DFT results

Compound	Space group	Method	Volume-normalised absorption cross-section of a small spherical particle in water over 400–700 nm [μm²/μm³]	Volume-normalised absorption cross-section of a small spherical particle in water over 700–1350 nm [μm²/μm³]
Zn₅AuRh₄	#123	r2SCAN	19	6.2
Ti₂S	#58	r2SCAN	14	4.7
Ir₄YLa₂Ge₃	#115	r2SCAN	11	5.9
A15 PtNb₃	-	r2SCAN	9.3	2.9
Ca2RhPt3Ge4	P-4m2	r2SCAN	26	5.0
Bi₃Au₈Ba	#156	r2SCAN	15	3.6
LaMg9Rh3	C2/m	r2SCAN	21	4.9
AlCu₃Mg₂	#194	r2SCAN	13	3.7
CuPdSrSbAs	#129	r2SCAN	23	7.2
TaSn	P213	r2SCAN	13	5.5
ordered Mg₀.₅Zn₀.₅Au₇	#123	r2SCAN	30	1.3
Zn₂PdLa₂	#12	r2SCAN	23	4.8
Zn₅Ru	#71	r2SCAN	9.6	5.9
Pt₈Mn₂P	#123	r2SCAN	12	4.2
RuCoBaP₂	#119	r2SCAN	18	5.8
Pd₈GeSb₂	#71	r2SCAN	19	4.4
Zr2Ni9Al	P4/mmm	r2SCAN	10	2.1
Zn₄Ag₄Mg₃	#139	r2SCAN	12	3.3
GaPdMg₆	#139	r2SCAN	8.6	2.3
Na3Ag2Sn4	C2/m	r2SCAN	10	4.5
GdEuSe₂	#166	r2SCAN+rVV10	21	20
Ag4PoSe	Amm2	r2SCAN	10	4.7
TaLuB₄	#71	r2SCAN	15	4.7
Rh₄Y₃P₄	#71	r2SCAN	13	6.1